CaTaO₃ in Pm3̄m, -0.75% uniaxial strain parallel to [110] | DFT (PBEsol) | DOS within ~0.2 eV of EF: 0.226 states/eV per atom | E(ε) − E(0): 0.214 meV/atom | applied uniaxial stress (σ > 0 for tension): -0.639 GPa
PbTiO₃ (lead titanate) in R3m, lattice parameters set to BaTiO₃ values | DFT (PBE) | static relative permittivity: 138 [measured: unstrained PbTiO3 (phase not stated): static permittivity 200 (approximate, ceramic with PbTiO3 main phase)]
Hf₃Sn₃N₈ in R3 | PBE0@PBE | computed Eg: 2.9 eV
HfZrC2 in P4/mmm | PET-MAD-S 1.6 (machine-learned potential) (remark: without LO-TO splitting) | highest optical phonon frequency at Γ: 528 cm-1